## m-ZrO2, complex formed by a substitutional N impurity at the O site and a substitutional Nb impurity at the Zr site, charge +1, spin 1/2, on the O site with 3 Zr at a mean 2.09 Å, about C1 symmetry, nucleus: Zr with 6 O at 2.06 to 2.25 Å and 1 N at 2.19 Å, 2.19 Å from the atom with the most spin
HSE results
remark: hardly checked against measurements for such a metal; this charge is never the stable one; the isotropic part is numerically unsure by about 3 MHz; the isotropic part lacks core polarization
zirconium-91 principal hyperfine coupling (smallest in magnitude): 8.89 MHz
zirconium-91 principal hyperfine coupling (intermediate in magnitude): 12.2 MHz
⁹¹Zr principal hyperfine coupling constant of largest magnitude: 12.9 MHz